DFT results

Crystal	Space group	System	Theory	Remark	Result
MgO	Fm-3m, #225	defect pair of interstitial H and a Mg monovacancy, charge 0, spin 1/2, about C4v symmetry, nucleus: H with 1 O at 0.98 Å, part of the defect, 3.13 Å from the atom with the most spin	DFT-HSE06	HSE06, which gave the structure, may spread the hole too far	¹H isotropic hyperfine coupling constant 0.04 MHz; ¹H dipolar hyperfine coupling T (A∥ = a_iso + 2T) 2.08 MHz; net spin within the atom's Voronoi cell -0.002 electrons
beta-Si3N4	P63/m	interstitial H, charge 0, spin 1/2, about C3h symmetry, nucleus: H with 3 N at 2.43 to 2.44 Å and 3 Si at 2.68 to 2.69 Å, part of the defect and with the most spin	r2SCAN on HSE06 geometries	this charge is never the stable one	¹H isotropic hyperfine coupling constant 1374 MHz; ¹H dipolar hyperfine coupling T (A∥ = a_iso + 2T) 1.21 MHz; net spin within the atom's Voronoi cell 0.793 electrons
zinc-blende GaAs	F-43m, #216	defect pair of interstitial H and a Ga monovacancy, charge -1, spin 1/2, about Cs symmetry, nucleus: H with 1 As at 1.51 Å, part of the defect, 2.86 Å from the atom with the most spin	r2SCAN on HSE06 geometries	probably depends on the cell's size	¹H isotropic hyperfine coupling constant 0.09 MHz; ¹H dipolar hyperfine coupling T (A∥ = a_iso + 2T) -1.18 MHz; net spin within the atom's Voronoi cell 0.014 electrons
2H-AlN	-	defect pair of interstitial H and an Al monovacancy, charge 0, spin 1, about Cs symmetry, nucleus: H with 1 N at 1.03 Å, part of the defect, 2.65 Å from the atom with the most spin	r2SCAN on HSE06 geometries	-	¹H isotropic hyperfine coupling constant 0.70 MHz; ¹H dipolar hyperfine coupling T (A∥ = a_iso + 2T) -1.00 MHz; net spin within the atom's Voronoi cell 0.009 electrons
monoclinic HfO2	P21/c	F on O's site next to interstitial H, charge -1, spin 1/2, on the O site with 3 Hf at a mean 2.08 Å, about C1 symmetry, nucleus: H with 2 Hf at 2.00 to 2.05 Å, 1 F at 2.14 Å and 3 O at 2.20 to 2.25 Å, part of the defect, 3.11 Å from the atom with the most spin	r2SCAN on HSE06 geometries	this charge is never the stable one	¹H isotropic hyperfine coupling constant -0.35 MHz; ¹H dipolar hyperfine coupling T (A∥ = a_iso + 2T) 0.88 MHz; net spin within the atom's Voronoi cell 0.001 electrons
hexagonal GaN	-	defect pair of interstitial H and a substitutional Fe impurity at the Ga site, charge 0, spin 2, about Cs symmetry, nucleus: H with 1 N at 1.02 Å and 1 Fe at 1.87 Å, part of the defect, 1.87 Å from the atom with the most spin	DD-PBE0 on HSE06 geometries	-	¹H isotropic hyperfine coupling constant 0.00 MHz; ¹H dipolar hyperfine coupling T (A∥ = a_iso + 2T) 9.44 MHz; net spin within the atom's Voronoi cell 0.011 electrons
β-Ga2O3	C2/m	Mg on Ga's site next to interstitial H, charge +1, spin 1/2, on the Ga site with 6 O at a mean 2.00 Å, about C1 symmetry, nucleus: H with 1 O at 0.98 Å, part of the defect, 3.62 Å from the atom with the most spin	DFT-HSE06	-	¹H isotropic hyperfine coupling constant -0.04 MHz; ¹H dipolar hyperfine coupling T (A∥ = a_iso + 2T) 1.40 MHz; net spin within the atom's Voronoi cell 0.000 electrons
low quartz (SiO2)	-	defect pair of a native O interstitial and interstitial H, charge 0, spin 1/2, about C1 symmetry, nucleus: H with 1 O at 0.98 Å, part of the defect, 0.98 Å from the atom with the most spin	r2SCAN on HSE06 geometries	-	¹H isotropic hyperfine coupling constant -51.0 MHz; ¹H dipolar hyperfine coupling T (A∥ = a_iso + 2T) 34.3 MHz; net spin within the atom's Voronoi cell 0.013 electrons
ordered Hf0.5Zr0.5O2	Pc, #7	defect pair of interstitial H and interstitial H, polar orthorhombic phase, Hf and Zr in alternate (001) planes, charge -1, spin 1/2, about C1 symmetry, nucleus: H with 1 H at 0.82 Å, 1 Hf at 2.18 Å and 2 Zr at 2.22 to 2.48 Å, part of the defect, 2.63 Å from the atom with the most spin	r2SCAN on HSE06 geometries	this charge is never the stable one	¹H isotropic hyperfine coupling constant 89.0 MHz; ¹H dipolar hyperfine coupling T (A∥ = a_iso + 2T) 10.2 MHz; net spin within the atom's Voronoi cell 0.134 electrons
m-ZrO2	-	defect pair of interstitial H and a substitutional C impurity at the O site, charge 0, spin 1/2, on the O site with 3 Zr at a mean 2.09 Å, about C1 symmetry, nucleus: H with 1 C at 1.10 Å and 1 Zr at 2.25 Å, part of the defect, 1.1 Å from the atom with the most spin	DFT-HSE06	this charge is never the stable one	¹H isotropic hyperfine coupling constant -36.6 MHz; ¹H dipolar hyperfine coupling T (A∥ = a_iso + 2T) -15.9 MHz; net spin within the atom's Voronoi cell 0.064 electrons; PAW-sphere s spin population of the atom -0.009 electrons; site-projected net spin of p character (PAW sphere) 0.006 electrons
α-Al2O3	R-3c, #167	defect pair of interstitial H and a substitutional Mg impurity at the Al site, charge +2, spin 1, about C1 symmetry, nucleus: H with 1 O at 0.99 Å, part of the defect, 2.9 Å from the atom with the most spin	DD-PBE0 on HSE06 geometries	-	¹H isotropic hyperfine coupling constant -0.24 MHz; ¹H dipolar hyperfine coupling T (A∥ = a_iso + 2T) 2.42 MHz; net spin within the atom's Voronoi cell 0.001 electrons
zinc-blende SiC	-	defect pair of interstitial H and a Si monovacancy, 3C polytype, charge -1, spin 1, about C3v symmetry, nucleus: H with 1 C at 1.10 Å, part of the defect, 2.5 Å from the atom with the most spin	DD-PBE0 on HSE06 geometries	-	¹H isotropic hyperfine coupling constant 0.02 MHz; ¹H dipolar hyperfine coupling T (A∥ = a_iso + 2T) 0.54 MHz; net spin within the atom's Voronoi cell 0.037 electrons